Calculated properties

adsorbate-free Mo(110), surface Mo atom (bonded to 10 Mo, and to O of the adsorbate; level with the adsorbate-free surface's top heavy atom) beside intact adsorbed MoO2Cl2, adsorbed at a surface density of 0.89 × 10¹⁴ per cm²; RPBE ΔSCF on r²SCAN+rVV10 geometries (remark: its lab check passed, but had no case like this; partly dissociated, with a bond stretched by over 18%; at best metastable, as a reacted form is lower); Mo 3d5/2 core-level binding energy (CLBE, Fermi-level reference, aligned to one measured peak): 227.90 eV; Mo 3d5/2 core-level shift with respect to the substrate line: 0.01 eV
hydroxylated monoclinic HfO2(-111) surface (2.3 terminal OH/nm², 2.3 bridging OH/nm²), Mo atom (in C5MoO5; bonded to 5 C, and to O of the surface) of the adsorbed product of the step Mo(CO)6 → Mo(CO)5* + CO, adsorbed at a surface density of 0.76 × 10¹⁴ per cm²; HSE06 ΔSCF on r²SCAN+rVV10 geometries (remark: its lab check passed, but had no case like this; its calibration, in a metal, may not carry over; the product may have lower forms; less sure for a transition metal in a compound); binding energy Eb of the molybdenum 3d5/2 level with respect to the vacuum level of the surface without adsorbates (calibrated to one measured line): 233.61 eV